Calculated properties

| Formula | Space group | Case | Theory | Remark | Result |
|---|---|---|---|---|---|
| WSe2 | P6_3/mmc | diffusion of interstitial S, bulk 2H, q=0 | r2SCAN | - | E_mig within the (0 0 1) plane 0.76 eV; upper bound to the energy barrier for migration in three dimensions 2.99 eV |
| SiGe | - | Mg migration by the interstitial mechanism, ordered zinc-blende, charge +2 | HSE06 | - | migration energy barrier for 3D percolation 0.94 eV |
| La2O3 | P-3m1 | diffusion of interstitial Mo, hexagonal, q=+2 | r2SCAN | The lowest form's or the saddle's largest moves, in the smaller cell and then in HSE06, add up to over 0.8 Å, so HSE06's value is less sure; If the spin changes on the way, to 2 unpaired electrons, the barrier in r2SCAN could be as low as 2.43 eV; If the spin changes on the way, to 2 unpaired electrons, the barrier in HSE06 could be as low as 2.43 eV | E_mig within the (0 0 1) plane 2.87 eV; upper bound to the energy barrier for migration in three dimensions 3.54 eV |
| Ga2O3 | - | diffusion of interstitial Sn, β-phase, q=+2 | r2SCAN | this method missed its lab check | Em along [0 1 0] 1.14 eV |
| ZnS | - | diffusion of interstitial Be, zinc-blende, q=+2 | RPA+ on HSE06's orbitals | this method missed its lab check | migration energy barrier for 3D percolation 1.38 eV |
| ZrO2 | - | Sc migration by the vacancy mechanism, monoclinic, on Zr's site, paired with a vacancy of Zr, charge -5 | r2SCAN | The guest and the vacancy have formal charges of one sign, so they may repel, and be kept together only by the definition; this method missed its lab check | Em along [0 0 1] 2.34 eV |
| AlN | - | diffusion of interstitial H, wurtzite, q=-1 | CCSD(T) embedded in RPA+ | this method missed its lab check | Em along [0 0 1] 1.89 eV |
| BAs | - | Si migration by the interstitial mechanism, zinc-blende, charge +2 | RPA+ on r²SCAN's orbitals | In r2SCAN a form with the displaced host atom further from the guest, or the host further rearranged, lies up to 0.8 eV below the lowest compact form; this method missed its lab check | migration energy barrier for 3D percolation 1.49 eV |
| TiO2 | - | vacancy-mediated Al diffusion on the Ti sublattice, anatase, q=-5 | RPA+ on r²SCAN's orbitals | The guest and the vacancy have formal charges of one sign, so they may repel, and be kept together only by the definition; this method missed its lab check | E_mig (within the (1 0 -1) plane) 2.39 eV |
| ZnO | - | vacancy-mediated F diffusion on the O sublattice, wurtzite, q=+1 | r2SCAN | this method missed its lab check | E_mig (within the (0 0 1) plane) 2.32 eV |
| ordered TiGe0.25Si1.75 | I2_12_12_1 | diffusion of interstitial Si, path: the easiest | r²SCAN on a learned potential's paths | - | migration barrier Em 0.37 eV |
| Sr2AlNbO6 | Fm-3m | diffusion of interstitial Sr, ion charge: 2, path: the easiest | HSE06 on a learned potential's paths | - | migration barrier Em 1.39 eV |
| Si | - | diffusion of interstitial In, diamond-cubic, q=+1 | RPA+ on r²SCAN's orbitals | r2SCAN's gap at that k-point is only 0.27 eV in one structure, and the RPA is unsure at small gaps | migration energy barrier for 3D percolation 1.11 eV |
| In2O3 | Ia-3 | V migration by the interstitial mechanism, bixbyite, charge +5 | r2SCAN | - | migration energy (Em) for three-dimensional transport 1.62 eV |
| AlAs | - | diffusion of interstitial O, zinc-blende, q=0 | r2SCAN | The program warned of excitonic_instability at the lowest form or on the highest hop, so an electronic state may not be the lowest | migration energy barrier for 3D percolation 1.38 eV |
| β-Sn | I41/amd | Sn migration by the vacancy mechanism, path: the easiest | r²SCAN on a learned potential's paths | - | migration barrier Em 0.12 eV |
| BN | - | diffusion of interstitial Hf, zinc-blende, q=+2 | r2SCAN | this method missed its lab check | migration energy barrier for 3D percolation 3.82 eV |
| MgO | Fm-3m | Ni migration by the interstitial mechanism, rock-salt, charge 0 | HSE06 | - | migration energy (Em) for three-dimensional transport 0.58 eV |
| Al2O3 | - | vacancy-mediated Hf diffusion on the Al sublattice, corundum, q=-2 | RPA+ on HSE06's orbitals | this method missed its lab check | E_mig (within the (0 0 1) plane) 2.60 eV |
| Y2O3 | - | C migration by the interstitial mechanism, bixbyite, charge +4 | RPA+ on r²SCAN's orbitals | this method missed its lab check | migration energy barrier for 3D percolation 2.08 eV |
| Y3Al5O12 | Ia-3d | diffusion of interstitial Mg, garnet, q=+2 | HSE06 | - | migration energy (Em) for three-dimensional transport 0.94 eV |
| Sr3La(CN2)2F5 | Cm | diffusion of interstitial Sr, ion charge: 2, path: the easiest | r²SCAN on a learned potential's paths | - | migration barrier Em 1.00 eV |
| WS2 | - | diffusion of interstitial Au, bulk 2H, q=+1 | CCSD(T) embedded in RPA+ | r2SCAN's barrier changed by -0.10 eV from the smaller supercell to the larger, so it may not be converged in the cell's size; The program warned of gap_may_close; The program warned of embedding_orbital_count_uncertain and gap_may_close; this method missed its lab check | E_mig (within the (0 0 1) plane) 0.35 eV |
| ordered In0.5Ga0.5As | - | diffusion of interstitial La, ordered zinc-blende, q=+3 | RPA+ on r²SCAN's orbitals | - | E_mig (within the (0 0 1) plane) 0.78 eV |